DFT results

With DFT-PBEsol, we obtain for Cs substituting for Rb in Rb2NaHgF6 (I4/m) (1 in 6) a substitution energy E_sub of -0.08 eV.

Calculations on a neutral Ag vacancy in AgCu2I4 (I-4) (35-atom cell, from the pure elements) with AM05 (remark: doubtful: it includes the strain energy of another functional's geometry) yield a ΔEf of 0.74 eV.